## monoclinic ordered GeSe$_{0.5}$S$_{1.5}$ in Cm, No. 8
r2SCAN+D3(BJ) results
remark: doubtful: it includes the strain energy of another functional's geometry
mixing energy relative to GeSe$_{2}$ and GeS$_{2}$ in the Ibam structure: 2.466 meV/atom